First-principles data

r²SCAN+rVV10 predicts that an adatom of H on free-standing monolayer PdS2 (pentagonal) (remark: such values missed their lab check) has a transition level above valence band (+1/0) of 0.36 eV, a transition level below conduction band (+1/0) of 1.07 eV, a transition level relative to the vacuum level (+1/0) of -5.39 eV, a transition level above valence band (0/-1) of 1.00 eV, a transition level below conduction band (0/-1) of 0.43 eV and a transition level relative to the vacuum level (0/-1) of -4.75 eV.
DFT (r2SCAN) gives the complex formed by an O vacancy and a substitutional Mg impurity at the Hf site in monoclinic hafnium(IV) oxide (minimum-energy configuration at every charge state) (remark: its two charges lie on unlike sites or axes; not checked against measurements) a transition level above valence band (-1/-2) of 4.24 eV, a pressure coefficient of the transition level's height above the valence band (-1/-2) of 6 meV/GPa and a pressure coefficient of the transition level's depth below the conduction band (-1/-2) of 0 meV/GPa.
HISS gives the complex formed by a N vacancy and a substitutional Mg impurity at the Si site in beta-trisilicon tetranitride (N site surrounded by 3 Si atoms averaging 1.73 Å away, m_tot(q = +1) = 0 μB, m_tot(q = 0) = 1 μB) (remark: one charge is never the lowest (negative U); this method missed its lab check) a transition level above valence band (+1/0) of 2.23 eV and a transition level below conduction band (+1/0) of 4.39 eV.
hybrid DFT (HSE06) gives a substitutional Ca impurity at the Zr site in monoclinic zirconium(IV) oxide in P2_1/c, no. 14 (μ_tot(q = 0) = 0 μB, μ_tot(q = -1) = 1 μB) (remark: one charge is never the lowest (negative U)) a transition level above valence band (0/-1) of 1.70 eV and a transition level below conduction band (0/-1) of 3.59 eV.
hybrid DFT (HSE06) predicts that C at an interstitial site in hexagonal boron nitride (remark: a lower state may be missing; a charge may not be stable; the host's gap may be too narrow; this method missed its lab check) has a transition level above valence band (+2/+1) of 1.54 eV, a transition level below conduction band (+2/+1) of 3.98 eV, a transition level above valence band (+1/0) of 1.74 eV and a transition level below conduction band (+1/0) of 3.77 eV.
hybrid DFT (HSE06) predicts that a substitutional Cl impurity at the N site in ordered Ga0.125Al0.875N in Cm, no. 8 (ordered alloy, site 4b, coordination 3 Al + 1 Ga, mean host bond length 1.90 Å) (remark: the host's gap may be too narrow) has a transition level above valence band (+2/+1) of 4.31 eV, a transition level below conduction band (+2/+1) of 0.92 eV, a transition level above valence band (+1/0) of 4.57 eV and a transition level below conduction band (+1/0) of 0.66 eV.
rev-vdW-DF2 predicts that Sb on S's site in free-standing monolayer 1T-HfS2 (remark: such values missed their lab check) has a transition level above valence band (0/-1) of 0.88 eV, a transition level below conduction band (0/-1) of 0.34 eV and a transition level relative to the vacuum level (0/-1) of -5.64 eV.
G0W0@r²SCAN + r²SCAN relaxation energies predicts that a substitutional P impurity at the O site in YAG (yttrium aluminium garnet) (remark: the host's gap may be too narrow; not converged with the cell's size; not checked against measurements) has a transition level above valence band (+1/0) of 4.28 eV and a transition level above valence band (0/-1) of 4.38 eV.